First-principles data

RbAgPo in P4/nmm by PET-MAD-S 1.6 (machine-learned potential) => K0 21 GPa
ordered Ba2Si0.5Ge0.5O4 in Pmn21 by r²SCAN+D3(BJ) => theoretical E_gap 5.24 eV
Mg2YSi2 in P4/mmm, -1.6% biaxial strain in the (001) plane by HSE06 => D(E) averaged from about 0.2 eV below to about 0.2 eV above EF 0.258 states/eV per atom, strain energy per atom 6.137 meV/atom, average of the two in-plane principal stresses (tension taken as positive) -3.031 GPa
Nb2MoAu in Fm-3m by RPA@r²SCAN => formation energy 0.07 eV per atom
Fr2RbBiH5F in I4mm by HSE06 (remark: doubtful: the cell and its end members may not have kept one structure) => formation energy referenced to the Fm-3m phases of Fr2RbBiF6 and Fr2RbBiH6 -15.96 meV/atom
MgCu2SiS4 in I-42m by r²SCAN => cell parameter a 5.391 Å, length of lattice vector c 10.23 Å, density ρ 3.438 g cm⁻³, average distance from each atom to its closest neighbor 2.222 Å, distance from copper to the closest atom in its first coordination shell 2.298 Å, maximum distance from Cu to its first-shell neighbors 2.298 Å [observed: MgCu2SiS4 (phase not stated): density 3.392 g/cm³ (X-ray density, orthorhombic)]
TiTaP in Pmmn by rVV10 => D(E) averaged from about 0.2 eV below to about 0.2 eV above EF 0.547 states/eV per atom
Ca5MgSSe5 in Cm by r²SCAN => static dielectric constant 13.5
AlN in P42/mnm, at 6 GPa by r²SCAN => theoretical E_gap 4.72 eV [observed: AlN (2H, P63mc) at ambient pressure: band gap 6.2 eV (direct)]
LiHfIrPb in F-43m by vdW-DF-cx => average volume per atom 17.3 Å³/atom
pyrite-type GeN2 by HSE06 => theoretical Eg^dir 4.506 eV
CsNaHgSe2 in I-4m2 by r²SCAN => formation energy -0.99 eV per atom